Computed values

1. ordered HfTa$_2$Si$_{1.5}$Ge$_{0.5}$ (Amm2): DFT-r2SCAN average distance from Ge to its 9 nearest neighbors 2.687 Å
2. ordered Ti$_2$PdSi$_{1.5}$Ge$_{0.5}$ (Amm2): DFT-r2SCAN average distance from Ge to its 9 nearest neighbors 2.605 Å
3. GeNi$_2$RhSc$_3$Si$_2$ (Pm): DFT-r2SCAN average distance from Ge to its 9 nearest neighbors 2.665 Å, average distance from Si to its 9 nearest neighbors 2.587 Å
4. ordered Sr$_{0.5}$Ca$_{1.5}$Si$_{0.5}$Ge$_{0.5}$ (Pm): DFT-HSE06 average distance from Ge to its 9 nearest neighbors 3.261 Å, average distance from Si to its 9 nearest neighbors 3.254 Å